DFT results

Q: What does PBEsol give for Hf0.75Zr0.25O2:Gd (Pca2₁, 12.5% cation-site substitution, 3.12% of O sites vacant for charge balance) (stress-free, one quasi-random Hf21Zr7Gd4O62 cell, uniform polarization reversal with oxygen crossing the cation planes, through Pbcm) (remark: the same calculation in r2SCAN+rVV10 missed its lab check; real films switch at far lower fields)?
A: The intrinsic coercive field for forward switching, from the steepest slope of the energy path is 21.8 MV/cm and the intrinsic coercive field from the maximum slope of the switching path, backward is 29.2 MV/cm.

Q: What does r2SCAN molecular dynamics give for the recoil ejection of Al from the surface of (110)-oriented aluminum with 4.4 × 10¹⁴ chlorine atoms/cm² added to its bare surface (kick along the outward normal to the Al atom, which has 7 Al-Al and 2 Al-Cl bonds to the surface and lies 2.12 Å below the highest atom, 0.90 nm² cell at 0 K) (remark: this method missed its lab check on differences between elements' cohesive energies; it probably has to squeeze past another atom; from the kinematics of one elastic head-on hit from behind, so not a sputtering threshold)?
A: The incident He ion energy Ei at which T_max reaches the recoil threshold is 22.0 eV, the incident Ne ion energy Ei at which T_max reaches the recoil threshold is 10.1 eV, the incident Ar ion energy Ei at which T_max reaches the recoil threshold is 10.3 eV, the incident Kr ion energy Ei at which T_max reaches the recoil threshold is 13.4 eV, the incident Xe ion energy Ei at which T_max reaches the recoil threshold is 17.5 eV and the minimum electron kinetic energy needed to reach the recoil threshold is 110 keV.